Calculated properties

Compound	Space group	Case	Functional	Remark	Result
krypton	Fm-3m	-	BEEF-vdW	-	median energy of the optical transitions 12.54 eV
tetragonal BTO	P4mm	strained +3.6% in shear between [100] and [001]	AK13	-	median energy of the optical transitions 6.459 eV
Pb3SnSe3Te	Amm2	-	CAM-B3LYP	doubtful: the step to a band edge, which was taken from another method's bands, may not hold here	median energy of the optical transitions 4.981 eV
CaNbVO6	Cm	strained +3% in shear between [010] and [100]	DFT (r2SCAN)	-	median energy of the optical transitions 6.650 eV; energy relative to the unstrained cell 1.931 meV/atom; shear stress 1.577 GPa
ordered YTa0.5Nb0.5O4	P2	-	DFT (PBEsol)	-	median energy of the optical transitions 8.129 eV
cubic double perovskite strontium aluminum tantalate	-	+1.5% biaxial (110) strain at constant perpendicular cell length	DFT (r2SCAN)	-	median energy of the optical transitions 9.471 eV; energy relative to the unstrained cell 6.907 meV/atom; mean in-plane stress, positive in tension 6.403 GPa
trilithium arsenate	P-43n	biaxially strained by -1.5% in the (001) plane	LAK	-	median energy of the optical transitions 11.49 eV
SrO	P63/mmc	-	SCAN	-	median energy of the optical transitions 8.984 eV
Al3AsS3	Cm	-	DFT (PBEsol)	-	median energy of the optical transitions 5.598 eV
BaAgAlF6	P312	-	TPSS	-	median energy of the optical transitions 13.83 eV
GeMg4O5	I4/mmm	-	HLE17	-	median energy of the optical transitions 5.157 eV
LiBiO2	P63/mmc	-	HSE06+BSE	-	median energy of the optical transitions 4.744 eV